Computed values

- gaseous GeClI2, name: chlorodiiodogermyl radical: binary-encounter-Bethe (BEB) theory on G0W0 levels//ωB97X-D3(BJ) (remark: this method missed its lab check) peak total electron-impact ionization cross section 18.0 Å²
- ordered Hf0.5Zr0.5O2 (space group #7), fluorine on the oxygen site complexed with fluorine on the oxygen site, polar orthorhombic phase, Hf and Zr in alternate (001) planes, charge -1, spin 1/2, on the O site with 1 Hf and 2 Zr at a mean 2.11 Å and the O site with 1 Hf and 2 Zr at a mean 2.11 Å, about C1 symmetry, nucleus: F with 1 Hf at 2.19 Å, 2 Zr at 2.20 to 2.34 Å and 1 O at 2.49 Å, part of the defect, 2.2 Å from the atom with the most spin: DD-PBE0 on HSE06 geometries (remark: this charge is never the stable one) isotropic ¹⁹F hyperfine coupling a 48.6 MHz, axial ¹⁹F hyperfine coupling b (A∥ = a + 2b) 31.8 MHz, net spin on the atom (in its Voronoi cell) 0.058 electrons